First-principles data

PBEsol predicts that ordered InP0.8Sb0.2 (R3m) has a V/N of 27.1 Å³ per atom.
HSE06 predicts that FeCa2O3 (P-3m1) has a V/N of 12.4 Å³ per atom.
PBEsol gives cadmium zirconate (Pnma) (fixed CaZrO3 cell) a calculated band gap of 2.47 eV.
r²SCAN gives Pb3SnS4 (R-3m) (+2.4% biaxial strain in the (0001) plane) an a-axis lattice constant of 4.297 angstrom, a length of lattice vector c of 40.10 angstrom, a density of 6.748 g/cm^3, a nearest-neighbor distance averaged over all atoms of 2.983 angstrom, a d_min(S–first shell) of 2.949 angstrom and a distance from S to its farthest first-shell neighbor of 3.008 angstrom.